Formula	Case	Method	Remark	Result
a-GaZnO (Ga:Zn = 5:1)	O atom (bonded to 2 Ga and 1 Zn; 2.77 Å from the defect) at an O vacancy holding one H (charge +1; as H on metal; the missing O was bonded to 2 Ga and 1 Zn; nearest metals Ga at 1.7 Å, Zn at 2.0 Å, Ga at 2.5 Å, Ga at 2.8 Å and Ga at 3.2 Å)	r²SCAN	such values missed their lab check; a learned potential made the glass	NQCC C_Q for ¹⁷O 5.54 MHz; electric-field-gradient (EFG) asymmetry η 0.62
amorphous In-Ga oxide (In:Ga = 1:2)	O atom (neighbours Ga at 1.87 Å (which has 5 O), Ga at 1.88 Å (5 O), In at 2.07 Å (6 O); 3.24 Å from the defect) at an O vacancy holding one H (charge +1; as H on metal; the missing O was bonded to 2 In and 1 Ga; nearest metals Ga at 1.9 Å, In at 2.7 Å, Ga at 3.0 Å, Ga at 3.2 Å and In at 3.2 Å)	LAK on r²SCAN geometries	such values missed their lab check; a learned potential made the glass	NQCC C_Q for ¹⁷O 4.05 MHz; electric-field-gradient (EFG) asymmetry η 0.40
a-InGaO (In:Ga = 2:1)	O atom (bonded to 4 In at 2.10 to 2.33 Å), melt-quench model no. 3, without defects	LAK on r²SCAN geometries	such values missed their lab check; a learned potential made the glass	NQCC C_Q for ¹⁷O 2.64 MHz
amorphous multicomponent oxide with In, Ga and Zn cations in a mole ratio of 1:4:1	O atom (of a hydroxyl; neighbours Ga at 1.91 Å (which has 4 O), Ga at 1.98 Å (4 O); H at 0.988 Å; 0.99 Å from the defect) at interstitial H (charge -1; as a hydroxyl; nearest metals Ga at 2.5 Å, Ga at 2.5 Å, Ga at 2.7 Å, Ga at 2.9 Å and Zn at 2.9 Å)	r²SCAN	such values missed their lab check; a learned potential made the glass; metals trap two of the electrons, and in HSE06 such forms are almost never as stable as charge +1; includes a lasting rearrangement of the glass	NQCC C_Q for ¹⁷O 7.16 MHz; electric-field-gradient (EFG) asymmetry η 0.53
a-InZnO (In:Zn = 5:1)	O atom (bonded to 4 In; 3.06 Å from the defect) at an O vacancy holding two H (charge 0; as two H on metals; the missing O was bonded to 3 In; nearest metals In at 1.8 Å, In at 2.2 Å, In at 2.3 Å, In at 3.1 Å and In at 3.3 Å)	r²SCAN	such values missed their lab check; a learned potential made the glass; includes a lasting rearrangement of the glass	NQCC C_Q for ¹⁷O -2.68 MHz; electric-field-gradient (EFG) asymmetry η 0.61
a-GaZnO (Ga:Zn = 1:5)	O atom (bonded to 1 Ga and 3 Zn; 2.82 Å from the defect) at an O vacancy holding two H (charge +2; as one H on metal and a hydroxyl; the missing O was bonded to 2 Ga and 1 Zn; nearest metals Ga at 1.7 Å, Zn at 2.0 Å, Ga at 2.9 Å, Zn at 3.0 Å and Ga at 3.3 Å)	HSE06 on r²SCAN geometries	such values missed their lab check; a learned potential made the glass	NQCC C_Q for ¹⁷O -3.31 MHz
a-InZnO (In:Zn = 2:1)	O atom (bonded to 4 In; 3.61 Å from the defect) at an O vacancy holding one H (charge +1; as H on metal; the missing O was bonded to 3 In and 1 Zn; nearest metals In at 2.3 Å, In at 2.4 Å, In at 2.4 Å, Zn at 2.7 Å and In at 2.9 Å)	r²SCAN	such values missed their lab check; a learned potential made the glass; the structure isn't a minimum in HSE06; includes a lasting rearrangement of the glass	NQCC C_Q for ¹⁷O 1.91 MHz; electric-field-gradient (EFG) asymmetry η 0.80
a-GaZnO (Ga:Zn = 1:1)	O atom (bonded to 2 Ga and 1 Zn at 1.82 to 1.91 Å), melt-quench model no. 5, without defects	LAK on r²SCAN geometries	such values missed their lab check; a learned potential made the glass	NQCC C_Q for ¹⁷O 4.70 MHz
a-InGaO (In:Ga = 1:5)	O atom (bonded to 1 In and 2 Ga at 1.84 to 2.24 Å), melt-quench model no. 3, without defects	LAK on r²SCAN geometries	such values missed their lab check; a learned potential made the glass	NQCC C_Q for ¹⁷O 5.08 MHz
a-GaZnO (Ga:Zn = 2:1)	O atom (bonded to 2 Ga and 1 Zn; to 2 Ga and 2 Zn without the defect; 2.52 Å from the defect) at interstitial H (charge -1; as H on metal; nearest metals Ga at 1.6 Å, Zn at 1.8 Å, Ga at 3.0 Å, Ga at 3.1 Å and Ga at 3.2 Å)	HSE06 on r²SCAN geometries	such values missed their lab check; a learned potential made the glass; usually not the lowest form at this charge; includes a lasting rearrangement of the glass	NQCC C_Q for ¹⁷O 3.66 MHz
glassy InGaZnO4	O atom (bonded to 2 In, 1 Ga and 1 Zn; 2.52 Å from the defect) at an O vacancy holding one H (charge -1; as H on metal; the missing O was bonded to 1 In, 2 Ga and 1 Zn; nearest metals Ga at 1.5 Å, Zn at 1.7 Å, In at 2.4 Å, Ga at 2.5 Å and Ga at 2.9 Å)	HSE06 on r²SCAN geometries	such values missed their lab check; a learned potential made the glass; it may ionize in a larger cell; metals trap two of the electrons, and in HSE06 such forms are almost never as stable as charge +1; the sign means little, as η is near 1	NQCC C_Q for ¹⁷O -4.11 MHz
amorphous multicomponent oxide with In, Ga and Zn cations in a mole ratio of 2:3:1	O atom (bonded to 2 Ga and 1 Zn at 1.82 to 1.98 Å), melt-quench model no. 4, without defects	LAK on r²SCAN geometries	such values missed their lab check; a learned potential made the glass	NQCC C_Q for ¹⁷O 3.68 MHz
a-GaZnO (Ga:Zn = 1:2)	O atom (bonded to 1 Ga and 2 Zn; 3.10 Å from the defect) at an O vacancy (charge 0; the missing O was bonded to 1 Ga and 3 Zn; nearest metals Zn at 1.4 Å, Ga at 1.7 Å, Zn at 1.9 Å, Zn at 2.4 Å and Zn at 3.4 Å)	r²SCAN	such values missed their lab check; a learned potential made the glass	NQCC C_Q for ¹⁷O 4.57 MHz; electric-field-gradient (EFG) asymmetry η 0.19
amorphous In-Ga-Zn oxide (In:Ga:Zn = 2:1:2)	O atom (bonded to 1 In, 1 Ga and 1 Zn; 2.78 Å from the defect) at an O vacancy holding two H (charge 0; as two H on metals; the missing O was bonded to 2 In and 1 Zn; nearest metals Zn at 2.0 Å, In at 2.1 Å, Zn at 2.9 Å, In at 3.1 Å and Zn at 3.4 Å)	HSE06 on r²SCAN geometries	such values missed their lab check; a learned potential made the glass; includes a lasting rearrangement of the glass	NQCC C_Q for ¹⁷O 4.41 MHz
amorphous multicomponent oxide with In, Ga and Zn cations in a mole ratio of 3:2:1	O atom (bonded to 4 In; 3.33 Å from the defect) at an O vacancy (charge 0; the missing O was bonded to 3 In; nearest metals In at 1.9 Å, In at 1.9 Å, In at 2.5 Å, In at 3.0 Å and Ga at 3.4 Å)	LAK on r²SCAN geometries	such values missed their lab check; a learned potential made the glass	NQCC C_Q for ¹⁷O -1.87 MHz
amorphous multicomponent oxide with In, Ga and Zn cations in a mole ratio of 1:2:1	O atom (bonded to 1 In, 1 Ga and 1 Zn; 3.84 Å from the defect) at interstitial H (charge +1; as a hydroxyl; nearest metals Ga at 2.4 Å, Ga at 2.5 Å, In at 2.6 Å, Ga at 2.7 Å and In at 3.0 Å)	LAK on r²SCAN geometries	such values missed their lab check; a learned potential made the glass	NQCC C_Q for ¹⁷O 2.79 MHz